Computed values

formula  space group  case  method  remark  result
ZrTiSe4  C2/m  2D sheet, 2 layers  mBEEF  -  ionization energy 5.86 eV
Y3NbRu4  P4/mmm  -  PBEsol  -  elastic tensor component C33 241.5 GPa; elastic tensor component C44 48.73 GPa; polycrystalline Poisson's ratio ν (Hill average) 0.321; longitudinal acoustic velocity (polycrystalline average) 5.114 km s⁻¹; transverse acoustic velocity vT in polycrystalline form 2.626 km s⁻¹; Debye temperature (elastic) 334.1 K
La5Zn2Sn  I4/mcm  In substituting for Zn, 1 in 8  MACE-MPA-0 (machine-learned potential)  -  energy of substitution -0.44 eV
RhNi4Cu15  P4/mmm  Fe_{Ni} (site 2 of 2), 25% Fe  BLYP  -  mean density of states in a window of roughly ±0.4 eV centred on EF 0.768 states/eV per atom; spin polarization near EF -19.67 %; net magnetic moment of the simulation cell (spin only) 2.868 Bohr magnetons; largest single-site spin moment (m_max) 2.800 Bohr magnetons
MgZn2Te3  I-4m2  (100) surface, 6.5 Å film  LDA  -  computed band gap 1.80 eV
cobalt monogermanide(100)  Pnma  10.7 Å film  PBEsol+DMFT  -  largest long-lived d-shell local moment in the paramagnetic state 0.795 Bohr magnetons; largest instantaneous d-shell magnetic moment 1.561 Bohr magnetons; mass enhancement factor 2.245
Ni2AgIn  P-3m1  Sn_{In} (6-fold site), 1 in 9  r²SCAN  -  energy of substitution -0.36 eV
MnPt2Cu6  C2/m  -  SevenNet-0 (machine-learned potential)  not the ground state  heat of formation -0.09 eV/atom
Zr3Sn(111)  Pm-3m  7.6 Å film  r²SCAN  -  work function Φ 4.04 eV
ScAg2CoF7  Imma  -  r²SCANh  not the ground state; doubtful: the result may owe much to the strain of another method's geometry  computed largest Eg near the Fermi energy 1.966 eV; computed energy gap between occupied and unoccupied states 1.966 eV
La2Cu4As2P  C2221  -  PET-OMat-S (machine-learned potential)  -  highest Γ-point phonon frequency of the simulation cell 299.9 cm^-1; alloy formation enthalpy from the I-4m2 parent compounds La2Cu4P3 and La2Cu4As3 14.20 meV per atom
Sb4Se4TeS  C2/m  -  r²SCAN+D3(BJ)  -  heat of formation -0.23 eV/atom